Computed values

MS-B86bl run on VAlFe2 (space group F222) (remark: doubtful) finished: magnetic moment = 0.5 μB per atom
DFT-PBEsol run on CoFeNi3 (space group R3m) finished: magnetic moment = 1.2 μB per atom
DFT (r2SCAN) run on (111) BMn2Rh6 surface (space group Fm-3m), 13.4 Å film finished: magnetic moment = 1.1 μB per atom
DFT (r2SCAN) run on (100) Cr2MnV surface (space group I4/mmm), 6.0 Å film (remark: doubtful) finished: magnetic moment = 0.2 μB per atom
DFT (r2SCAN) run on KIrF6, (11-20) film, about 8 Å thick (on the ordered crystal's own axes), with Cl for the outermost F finished: magnetic moment = 0.2 μB per atom
hybrid DFT (HSE06) run on (100) CoFeNiPt surface (space group I-4m2), 3.7 Å film (remark: doubtful: the cells may be in different spin or electronic states, so their differences needn't come from the stated change) finished: magnetic moment = 1.8 μB per atom
HSE12s run on Ca2O4V, slab cut parallel to the (010) plane, about 14 Å thick (on the ordered crystal's own axes) finished: magnetic moment = 0.1 μB per atom
DFT (LDA) run on B1 CrN (remark: not the ground state) finished: magnetic moment = 0.8 μB per atom
hybrid DFT (HSE06) run on (110) Mg3Rh4V surface (space group P4/mmm), 4.3 Å film finished: magnetic moment = 0.1 μB per atom
DFT (r2SCAN) run on (10-11) Fe6HfSn6 surface (space group P6/mmm), 8.1 Å film (remark: not the ground state) finished: magnetic moment = 1.3 μB per atom
hybrid DFT (HSE06) run on NbFeGe (space group Pnma), (010) surface, 7.6 Å film finished: magnetic moment = 0.8 μB per atom
HISS run on (11-20) Cu2Ni3Ru surface (space group P3m1), 7.6 Å film finished: magnetic moment = 0.7 μB per atom